Simulation summary

[r²SCAN+U+rVV10 shifted to the HSE06 gap] CdI2-type VCl2 in P-3m1: long-wavelength refractive index = 1.87, high-frequency relative permittivity = 3.51, refractive index at a wavelength of 589 nm = 1.91, static electronic birefringence = 0.077, birefringence (λ = 589 nm) = 0.086, constringence = 37